DFT results

GGA-PBEsol predicts that Cs2KLa3Te6 in C2/m has a transverse speed of sound in a polycrystal of 1.677 km/s and an elastic Debye temperature of 161.8 K.

GGA-PBEsol predicts that ScAsSe3 in P21/m has a transverse speed of sound in a polycrystal of 2.071 km/s and an elastic Debye temperature of 238.3 K.

LDA gives Sb2ScAlO6 in R3m a transverse speed of sound in a polycrystal of 2.861 km/s and an elastic Debye temperature of 412.3 K.

GGA-PBEsol gives La2NiSb in Amm2 a transverse speed of sound in a polycrystal of 1.826 km/s and an elastic Debye temperature of 204.7 K.